Simulation summary

* Ni$_2$RuW in P4/mmm: r²SCAN average DOS within approximately ±0.4 eV of the Fermi level 0.713 states/eV per atom, Hill-averaged shear modulus G$_H$ 134.5 GPa, Hill-averaged Young's modulus 349.1 GPa, elastic stiffness coefficient c$_{11}$ 422.2 GPa, elastic stiffness coefficient c$_{12}$ 263.2 GPa, elastic stiffness coefficient c$_{13}$ 207.0 GPa
* Al$_4$Pt$_4$Mo$_2$Nb in Cm, neutral missing Mo atom ($\mathrm{V_{Mo}}$) (next to 6 Al and 6 Pt), supercell size: 33 atoms, reference: pure elements: HSE06 (remark: doubtful: it includes the strain energy of another functional's geometry) formation energy 0.6 eV